Simulation summary

Within HSE06, orthorhombic InAl7As8 (space group #25) is found to have a calculated E_gap of 1.99 eV. Gd2Ni8PbGe (space group Immm) was studied in r2SCAN, where its DOS within ~0.4 eV of EF equals 0.735 states/eV per atom, its spin polarization near EF equals 5.22 % and its maximum spin magnetic moment on a single atom equals 7.079 μ_B. Within PBEsol, orthorhombic Ti6NbAl5 (space group #65) is found to have a DOS within ~0.4 eV of EF of 0.876 states/eV per atom. Within r2SCAN, tetragonal IrRhNi4Al6 (space group #107) is found to have an elastic modulus C33 of 257.0 GPa, an elastic modulus C44 of 134.3 GPa, a Poisson's ratio (Hill) of 0.315, a vL (polycrystal) of 6.230 km s⁻¹, a transverse wave speed cT in a polycrystalline solid of 3.236 km s⁻¹ and a Debye temperature from elastic constants of 466.1 K. monoclinic CsRbO2 (space group #15) was studied in HSE06, where its mean atomic volume equals 24.6 A^3/atom. Within r2SCAN, Ba2Lu2Se5 (space group Ima2) is found to have an average electron effective mass of 0.42 m₀. tetragonal Co5Ru4 (space group #139) (in the unit cell of Co5Pt4) was studied in r2SCAN, where its DOS within ~0.2 eV of EF equals 0.867 states/eV per atom, its spin polarization near EF equals -18.92 % and its maximum spin magnetic moment on a single atom equals 2.021 μ_B. tetragonal AgIn2PSe2 (space group #119) was studied in TASK, where its average electron effective mass equals 0.11 m₀. Within PBEsol, monoclinic Co4AsP3O4 (space group #8) is found to have a calculated E_gap of 0.58 eV. Within B3PW91, orthorhombic Ag3BrI2 (space group #44) is found to have a calculated minimum direct energy gap of 2.687 eV. MgAgAs-type ErPdSb was studied in PBEsol+SOC, where its magnetization M equals 0.85 μ_B/atom. Within PBEsol, NbNi (space group Pmma) (+1.2% uniaxial strain along [001]) is found to have a DOS within ~0.2 eV of EF of 1.073 states/eV per atom, an average band velocity magnitude at EF of 2.999 10⁵ m/s, a strain energy of 1.113 meV atom⁻¹ and a uniaxial stress (+ tensile, − compressive) of 2.337 GPa. tetragonal MnCo3Al2Ga2 (space group #123) (P4/mmm configuration, 17% heteroatomic pairs) was studied in PBEsol, where its unit-cell parameter a equals 2.802 Å, its unit-cell edge length c equals 23.75 Å, its mass density equals 7.571 g/cc and its mean nearest-neighbour (NN) spacing equals 2.461 Å. Within GLLB-SC, 6H-ZnS (space group P63mc) is found to have an average electron effective mass of 0.20 m₀. Experimentally, ZnS (phase not stated) has an electron mass of 0.27 m_e. monoclinic Cd4HgTe2Se3 (space group #8) was studied in PBEsol (remark: doubtful: it relaxed to a cell whose proportions differ from the given one's by over 8%), where its bulk elastic modulus equals 47 GPa. Within HSE06, orthorhombic FeRuZn6 (space group #63) is found to have a magnetization M of 0.00 μ_B/atom.